DFT results

At the DFT (PBEsol) level, orthorhombic HfTa2ZrSi4 (Pmm2, No. 25) (-2% equibiaxial strain in (001)) shows a N(E) within ~0.2 eV of EF of 0.622 states/eV per atom.
At the DFT (r2SCAN) level, monoclinic Pt4SiGe3 (Pm, No. 6) (+3% equibiaxial strain in (100)) shows a first-shell Pt bond distance (max.) of 3.190 Å and a lattice strain Δd/d0 of the (100) planes of -2.952 %.
According to MACE-MPA-0 (machine-learned potential), BaSeS (Cc) has a cell volume per atom of 33 Å³ per atom.
According to PET-OMAD-S (machine-learned potential), Hf3Ti5N8 (Pmmm) (+1.6% uniaxial strain along [100]) has a cell volume per atom of 10 Å³ per atom.